First-principles data

| Compound | Space group | Case | Theory | Remark | Result |
|---|---|---|---|---|---|
| Ru2AgNiAl4 | P4mm | - | WC | - | electronic density of states near the Fermi level (within about 0.2 eV) 0.506 states/eV per atom |
| CdAl2O4 | P21/m | -2% biaxial strain in the (001) plane | r2SCAN | - | CBM effective mass 0.40 m0 |
| Ti2Pt8Zn3InGa2 | I4/mmm | - | PET-OMat-S (machine-learned potential) | - | GH 53.95 GPa; modulus of elasticity (Hill average) 146.3 GPa; elastic constant C11 302.4 GPa; elastic constant C12 79.32 GPa; elastic constant C13 127.8 GPa; elastic constant C33 250.2 GPa |
| BaNiS2O8 | R-3 | on the lattice of BaNiSe2O8 | PBEsol | - | strong optical absorption onset E_onset at 10 μm⁻¹ 2.892 eV; reflectivity at 589 nm 9.408 %; refractive index n (λ = 589 nm) 1.885; extinction coefficient at 589 nm 0.000; refractive index n (λ = 193 nm) 2.105; extinction coefficient at 193 nm 0.141 |
| NaCrHfTe4 | Cm | - | AM05 | doubtful: it includes the strain energy of another functional's geometry | enthalpy of formation -0.55 eV per atom |
| MnFe6Ge6 | P6/mmm | -1% uniaxial deformation along [11-20] | SevenNet-l3i5 (machine-learned potential) | - | mean atomic volume 13.5 Å³/atom |
| In5GaP3Sb3 | P3m1 | - | rSCAN | - | theoretical E_gap 0.00 eV |
| HfTiNi2Si2 | R3m | - | r2SCAN | - | CBM effective mass 0.78 m0 |
| HfTe3Se | Ama2 | - | r2SCAN | - | bulk modulus K 32 GPa |
| Ga5Al3TeSe7 | P3m1 | -2.25% biaxial strain in the (0001) plane | rev-vdW-DF2 | - | mean atomic volume 24.9 Å³/atom |
| Be2Pb5S5Se2 | Cm | - | r2SCAN | - | density ρ 6.100 g/cm³; mean NN distance 2.483 Å; unit cell dimension a 18.34 Å; unit-cell edge length b 3.892 Å; lattice parameter c 11.00 Å; β angle of the conventional unit cell 107.8 degrees |
| Ga3AlP2As2 | Fmm2 | +1.5% biaxial strain parallel to (100), zero out-of-plane strain | MS2 | - | E_strained − E_unstrained 5.956 meV per atom; average in-plane normal stress (+ tensile, − compressive) 2.860 GPa |